DFT results

We ran PBE+D3 on GeTe2 (germanium ditelluride) (P4_2/nmc, tetragonal) and found that its N(E) within ~0.2 eV of EF is 0.458 states/eV per atom.

We ran vdW-DF-cx on TiSnTe4 (P2/m, monoclinic) ([010] axis strained by +2%, remaining dimensions unchanged) and found that its N(E) within ~0.2 eV of EF is 0.558 states/eV per atom.

We ran LDA on InGa2N2As (Cm) and found that its N(E) within ~0.2 eV of EF is 0.043 states/eV per atom.

We ran GGA-PBE on GaGe (F-43m, cubic) (lattice fixed to that of SnGe) and found that its N(E) within ~0.2 eV of EF is 0.764 states/eV per atom and its mean Fermi velocity ⟨vF⟩ is 5.892 10⁵ m/s.

When hcp iron (P6_3/mmc, hexagonal) is calculated with GGA-PBEsol, the N(E) within ~0.2 eV of EF is 1.204 states/eV per atom, the mean Fermi velocity ⟨vF⟩ is 3.755 10⁵ m/s, the G_VRH is 201.6 GPa, the Hill Young's modulus EH is 501.0 GPa, the elastic stiffness c11 is 596.3 GPa and the elastic stiffness c12 is 197.2 GPa. In experiments on Fe (α, Im-3m), the shear modulus is 80 GPa (298 K) and the Young's modulus is 200 GPa.

When L12 Fe3Ni (Pm-3m) (+1% uniaxial strain along [001], other dimensions held) is calculated with GGA-PBEsol, the N(E) within ~0.2 eV of EF is 1.410 states/eV per atom, the mean Fermi velocity ⟨vF⟩ is 2.597 10⁵ m/s, the electron spin polarization in an energy window around EF is 12.09 %, the highest spin moment of any atom is 1.876 μB, the ΔE vs. the undeformed cell is 0.677 meV/atom and the uniaxial stress σ (positive in tension) is 2.340 GPa.

We ran rSCAN on SnMoSe4 (P2/m, monoclinic) and found that its N(E) within ~0.2 eV of EF is 0.500 states/eV per atom.

When NbWO4 (I-4m2, tetragonal) (biaxial ε∥ = +2.4%, (001) plane) is calculated with r²SCAN, the N(E) within ~0.2 eV of EF is 0.259 states/eV per atom, the ΔE vs. the undeformed cell is 29.99 meV/atom and the average in-plane stress (σxx + σyy)/2 (tensile > 0) is 16.97 GPa.

We ran GGA-PBEsol on Ba2NbSnO6 (P4/mmm, tetragonal) (remark: doubtful) and found that its N(E) within ~0.2 eV of EF is 0.243 states/eV per atom.

When Ta3W2Pt5 (P4/mmm, tetragonal) is calculated with WC (remark: doubtful), the N(E) within ~0.2 eV of EF is 0.707 states/eV per atom.

We ran GGA-PBEsol on Ni2Cu3Ag3 (P-6m2) and found that its N(E) within ~0.2 eV of EF is 0.516 states/eV per atom.

We ran GGA-PBE on CdZrO2Se (P4/mmm, tetragonal) and found that its N(E) within ~0.2 eV of EF is 0.224 states/eV per atom.